Formula	Symmetry	Case	Theory	Result
N$_{3}$NbVZr	P3m1, trigonal	on the lattice of ZrTiNbN3	vdW-DF3-opt1	density of states N(E) averaged over approximately E$_{F}$ ± 0.2 eV 0.618 states/eV per atom
Ba3SnO4	I4/mmm	-	r2SCAN+rVV10	density of states N(E) averaged over approximately E$_{F}$ ± 0.2 eV 0.164 states/eV per atom
CoIrNbRu	Pmmm, orthorhombic	-	optB88-vdW	density of states N(E) averaged over approximately E$_{F}$ ± 0.2 eV 0.894 states/eV per atom; ⟨v$_{F}$⟩ 4.017 10⁵ m/s
Al$_{4}$ScW$_{2}$	I4/mmm, tetragonal	-	MS2	density of states N(E) averaged over approximately E$_{F}$ ± 0.2 eV 0.459 states/eV per atom